Computed values

Zr3Si3P8 (P-6), at 20 GPa by DFT-PBE → N(E) within ~0.4 eV of EF 0.359 states/eV per atom
C54-TiSi2, at p = 3 GPa by DFT-PBEsol → lowest zone-center optical phonon frequency (negative if imaginary) 193.7 cm⁻¹